First-principles data

Crystal & System & Functional & Remark & Ti 2p3/2 core-level shift with respect to the substrate line [eV] \\
\hline
bare, unpassivated (101) surface of the anatase polymorph of TiO$_{2}$ & surface Ti atom (bonded to 4 O, and to N of the adsorbate; 0.9 Å below the adsorbate-free surface's top heavy atom) beside the adsorbed product of the step Hf(NMe2)3* → Hf(NMe2)2* + NMe2* (earlier: Hf(NMe2)4 dissociates at its bond to NMe2), θ = 0.86 nm⁻² & PBEsol ΔSCF on r2SCAN+rVV10 geometries & its lab check passed, but had no case like this; the product may have lower forms; less sure, as electrons probably drifted into a level that the hole pulls down; less sure for a transition metal in a compound & -0.72 \\